Simulation summary

r²SCAN+rVV10 predicts that triclinic CsBi2S4 [No. 2] has a S–S nearest-neighbor distance of 2.09 Å, a NN Bi–S separation of 2.57 Å and a NN Cs–S separation of 3.44 Å.
r2SCAN meta-GGA gives hexagonal Zr5CoSn3 [No. 193] a g(EF) of 0.73 per eV per atom.
r2SCAN meta-GGA predicts that BaScPt2Zn [I-4m2] has an ε′(633 nm) of -3.1 and an optical dielectric constant (imaginary part, 633 nm) of 13.
r2SCAN meta-GGA gives orthorhombic AgAu14Ga [No. 38] a Bader volume averaged over Ag sites of 15.4 Å^3, a Bader volume averaged over Au sites of 17.9 Å^3 and a Bader volume averaged over Ga sites of 13.3 Å^3.